## RbHfAsS (space group Pmmn, no. 59)
r2SCAN meta-GGA results
density ρ: 5.02 g/cm3
E_coh per atom: 4.56 eV atom⁻¹
total DOS at the Fermi energy: 0.005 per eV per atom

## tetragonal Ba₂YCu₃O₆
r2SCAN meta-GGA results
density ρ: 6.42 g/cm3
signed distance to the hull of all other phases (positive above): 73 meV atom⁻¹
E_coh per atom: 5.13 eV atom⁻¹
total DOS at the Fermi energy: 0.15 per eV per atom
experiment: density = 6.19 g/cm³ (tetragonal oxygen-defect perovskite, single crystal, X-ray density from cell, single-crystal X-ray diffraction)

## NdNiGa (space group P4/nmm, no. 129)
r2SCAN meta-GGA results
density ρ: 7.47 g/cm3
total DOS at the Fermi energy: 0.666 per eV per atom

## BiBe₃₁InTe₃₁ (space group R3m, no. 160)
r2SCAN meta-GGA results
density ρ: 5.11 g/cm3
signed distance to the hull of all other phases (positive above): 21 meV atom⁻¹
E_coh per atom: 3.44 eV atom⁻¹

## Ta₁₉Nb₄Pb₂ (space group I4/m, no. 87)
r2SCAN meta-GGA results
density ρ: 15.15 g/cm3
signed distance to the hull of all other phases (positive above): 49 meV atom⁻¹
E_coh per atom: 7.26 eV atom⁻¹
total DOS at the Fermi energy: 1.07 per eV per atom

## Sr₃ONF (space group Imm2, no. 44)
r2SCAN meta-GGA results
density ρ: 4.74 g/cm3
signed distance to the hull of all other phases (positive above): 16 meV atom⁻¹
E_coh per atom: 4.67 eV atom⁻¹

## LiCu₃HfS₄ (space group P4̄3m, no. 215)
r2SCAN meta-GGA results
density ρ: 4.83 g/cm3
signed distance to the hull of all other phases (positive above): 50 meV atom⁻¹
E_coh per atom: 4.44 eV atom⁻¹

## Zr6SiSb2 (space group P-6)
r2SCAN meta-GGA results
density ρ: 6.91 g/cm3
signed distance to the hull of all other phases (positive above): 100 meV atom⁻¹
E_coh per atom: 5.59 eV atom⁻¹
total DOS at the Fermi energy: 0.37 per eV per atom

## WTeSe (space group P6₃mc, no. 186)
r2SCAN meta-GGA results
density ρ: 8.97 g/cm3
signed distance to the hull of all other phases (positive above): 49 meV atom⁻¹
E_coh per atom: 4.57 eV atom⁻¹

## Ti3Sn2C2 (space group P-3m1)
r2SCAN meta-GGA results
density ρ: 6.39 g/cm3
E_coh per atom: 5.82 eV atom⁻¹
total DOS at the Fermi energy: 0.199 per eV per atom

## Y₃N₂H₃ (space group R3̄m, no. 166)
SCAN results
density ρ: 5.42 g/cm3
total DOS at the Fermi energy: 0.02 per eV per atom

## CdBe₃Se₄ (space group I4̄2m, no. 121)
r2SCAN+rVV10 results
density ρ: 4.83 g/cm3
signed distance to the hull of all other phases (positive above): 51 meV atom⁻¹
E_coh per atom: 3.81 eV atom⁻¹

## Ta5Ge2Si (space group I4/mcm)
r2SCAN meta-GGA results
density ρ: 13.82 g/cm3
signed distance to the hull of all other phases (positive above): 16 meV atom⁻¹
E_coh per atom: 7.02 eV atom⁻¹
total DOS at the Fermi energy: 0.51 per eV per atom

## Cd₃S₂Cl₂ (space group I2₁3, no. 199)
r2SCAN+rVV10 results
density ρ: 4.72 g/cm3
signed distance to the hull of all other phases (positive above): 74 meV atom⁻¹
E_coh per atom: 2.79 eV atom⁻¹

## NdGaN₂ (space group I4̄2d, no. 122)
r2SCAN meta-GGA results
density ρ: 7.12 g/cm3
signed distance to the hull of all other phases (positive above): 194 meV atom⁻¹

## BaTe₂O₇ (space group P2₁2₁2₁, no. 19)
r2SCAN meta-GGA results
density ρ: 5.34 g/cm3
signed distance to the hull of all other phases (positive above): 24 meV atom⁻¹
E_coh per atom: 4.17 eV atom⁻¹

## Pd4Pt4Sn (space group I4/mmm)
r2SCAN meta-GGA results
density ρ: 15.73 g/cm3
E_coh per atom: 4.91 eV atom⁻¹
total DOS at the Fermi energy: 1.159 per eV per atom

## MgTi2ON2 (space group P4/nmm)
r2SCAN meta-GGA results
density ρ: 4.79 g/cm3
signed distance to the hull of all other phases (positive above): 48 meV atom⁻¹
E_coh per atom: 6.15 eV atom⁻¹
total DOS at the Fermi energy: 0.32 per eV per atom

## RbTi₂W₃N₆ (space group P6̄m2, no. 187)
r2SCAN meta-GGA results
density ρ: 10.39 g/cm3
E_coh per atom: 6.03 eV atom⁻¹
total DOS at the Fermi energy: 0.436 per eV per atom

## LiGeSi₃As₄ (space group Pbam, no. 55)
r2SCAN+rVV10 results
density ρ: 3.76 g/cm3
signed distance to the hull of all other phases (positive above): 26 meV atom⁻¹
E_coh per atom: 3.79 eV atom⁻¹

## BaGa₄Se₇ (space group Pmn2₁, no. 31)
r2SCAN+rVV10 results
density ρ: 5.17 g/cm3
signed distance to the hull of all other phases (positive above): 3 meV atom⁻¹
E_coh per atom: 3.80 eV atom⁻¹

## MgTa6O16 (space group Pm)
r2SCAN meta-GGA results
density ρ: 8.43 g/cm3
signed distance to the hull of all other phases (positive above): 44 meV atom⁻¹
E_coh per atom: 7.19 eV atom⁻¹

## GaAl₂As₃ (space group I4̄m2, no. 119)
r2SCAN+rVV10 results
density ρ: 4.26 g/cm3
signed distance to the hull of all other phases (positive above): 3 meV atom⁻¹
E_coh per atom: 3.83 eV atom⁻¹

## Sc₂TaAgC₂ (space group P6₃/mmc, no. 194)
r2SCAN meta-GGA results
density ρ: 7.58 g/cm3
signed distance to the hull of all other phases (positive above): 4 meV atom⁻¹
E_coh per atom: 6.33 eV atom⁻¹
total DOS at the Fermi energy: 0.35 per eV per atom